Calculated properties

the gas-phase dissociation ZnMe(iBu) → Zn(iBu) + CH3 was studied in r2SCAN-D4//ωB97X-D3(BJ) (remark: not checked against measurements), where its bond dissociation energy D_0 equals 2.88 eV.
Within ωB97M-V//ωB97X-D3(BJ), the gas-phase dissociation GaMe2(NEtMe) → GaMe2 + NEtMe (remark: not checked against measurements) is found to have a bond dissociation energy D_0 of 3.37 eV.
the gas-phase dissociation PMe2(OSiMe3) → PMe2 + OSiMe3 was studied in r2SCAN-D4//ωB97X-D3(BJ) (remark: not checked against measurements), where its bond dissociation energy D_0 equals 4.00 eV.
Within ωB97M-V//ωB97X-D3(BJ), the gas-phase dissociation ZnCl2(NH3) → ZnCl2 + NH3 (remark: not checked against measurements) is found to have a bond dissociation energy D_0 of 0.84 eV.
the unimolecular gas-phase decomposition of TeO(OH) to TeO + OH was studied in ωB97M-V//ωB97X-D3(BJ) (remark: not checked against measurements), where its bond dissociation energy D_0 equals 2.74 eV.
Within ωB97M-V//ωB97X-D3(BJ), the gas-phase dissociation AlMe(NHtBu) → Al(NHtBu) + CH3 (remark: not checked against measurements) is found to have a bond dissociation energy D_0 of 1.55 eV.
the gas-phase dissociation MoO2(NEtMe) → MoO2 + NEtMe was studied in PBE0-D3(BJ)//ωB97X-D3(BJ) (remark: not checked against measurements), where its bond dissociation energy D_0 equals 3.80 eV.
the gas-phase dissociation InMe(NiPr2) → In(NiPr2) + CH3 was studied in r2SCAN-D4//ωB97X-D3(BJ) (remark: not checked against measurements), where its bond dissociation energy D_0 equals 0.67 eV.
gas-phase CrO<sub>2</sub>F<sub>2</sub> fragmenting into CrOF<sub>2</sub> and atomic oxygen was studied in PBE0-D3(BJ)//ωB97X-D3(BJ) (remark: not checked against measurements; the double hybrid and the other functionals disagree), where its bond dissociation energy D_0 equals 3.59 eV.
the unimolecular gas-phase decomposition of SnF<sub>4</sub>(AsH<sub>3</sub>) to SnF<sub>4</sub> + AsH<sub>3</sub> was studied in ωB97M-V//ωB97X-D3(BJ) (remark: not checked against measurements), where its bond dissociation energy D_0 equals 0.42 eV.
Within ωB97M-V//ωB97X-D3(BJ), the unimolecular gas-phase decomposition of TiO(OH) to TiO + OH (remark: not checked against measurements) is found to have a bond dissociation energy D_0 of 4.69 eV.
the gas-phase dissociation Si(nBu)F3 → Si(nBu)F2 + F was studied in B2GP-PLYP-D3(BJ)//ωB97X-D3(BJ) (remark: not checked against measurements), where its bond dissociation energy D_0 equals 6.99 eV.
Within ωB97M-V//ωB97X-D3(BJ), gas-phase MoI<sub>5</sub> fragmenting into MoI<sub>4</sub> and atomic iodine (remark: not checked against measurements) is found to have a bond dissociation energy D_0 of 0.37 eV.
Within PBE0-D3(BJ)//ωB97X-D3(BJ), the gas-phase dissociation TMDSO → CH3SiHOSiH(CH3)2 + CH3 (parent molecule: 1,1,3,3-tetramethyldisiloxane) (remark: not checked against measurements) is found to have a bond dissociation energy D_0 of 3.82 eV.
Within r2SCAN-D4//ωB97X-D3(BJ), the gas-phase dissociation BF2Br → BFBr + F (remark: not checked against measurements) is found to have a bond dissociation energy D_0 of 7.00 eV.
Within B2GP-PLYP-D3(BJ)//ωB97X-D3(BJ), gas-phase ZnCl<sub>2</sub>(PH<sub>3</sub>) fragmenting into ZnCl(PH<sub>3</sub>) and atomic chlorine (remark: not checked against measurements) is found to have a bond dissociation energy D_0 of 4.50 eV.